Cs2Hg (space group Fm-3m)
functional: PBE
density: 3.68 g/cm³
energy above competing phases: 10 meV/atom
cohesive energy: 0.69 eV/atom
states at Fermi level: 0.23 per eV per atom

WMnP (space group Pnma)
functional: r²SCAN
density: 11.87 g/cm³
energy above competing phases: 107 meV/atom
cohesive energy: 5.17 eV/atom
states at Fermi level: 0.42 per eV per atom

Ru3ZnSi2 (space group P4/mmm)
functional: r²SCAN
formation energy: -0.50 eV per atom

CaNb2N2 (space group R-3m)
functional: r²SCAN
volume: 13.6 Å³ per atom